HSEsol run on MgCd4ZnS6 (space group Pm) finished: calculated largest energy gap near the Fermi level = 2.348 eV, calculated energy separation between the highest filled and lowest empty states = 2.348 eV